{"formula": "GeMg2Sb3Y4", "sg": "Amm2", "xc": "r²SCAN+rVV10", "remark": "doubtful: it includes the strain energy of another functional's geometry", "ΔE_mix vs. P4/mbm MgY2Ge2 and P4/mbm MgY2Sb2 [meV per atom]": 42.62}